{"formula": "tetragonal AgInSnTe4", "sg": "I-4", "xc": "r2SCAN+rVV10 and r2SCAN", "elastic stiffness C11 [GPa]": 40.9, "elastic stiffness C12 [GPa]": 22.6, "elastic stiffness C13 [GPa]": 23.9, "elastic stiffness C33 [GPa]": 42.1, "elastic stiffness C44 [GPa]": 20.6, "elastic stiffness C66 [GPa]": 21.6}
{"formula": "CsAlF4", "sg": "P-62m", "xc": "r²SCAN", "remark": "signs depend on the cell's orientation", "frequency-doubling coefficient d11 [pm/V]": 0.24}
{"formula": "MnTiO3", "sg": "R3c", "xc": "r2SCAN+U and HSE06", "vibrational frequency with the highest IR intensity [cm⁻¹]": 337, "intensity of the strongest IR band [km/mol]": 2249, "total integrated IR intensity [km/mol]": 7162, "frequency of the highest polar LO mode [cm⁻¹]": 788}
{"formula": "rhombohedral RbIn3Cr2O8(OH)6", "sg": "R-3m", "xc": "r²SCAN", "E_f [eV atom⁻¹]": -1.63}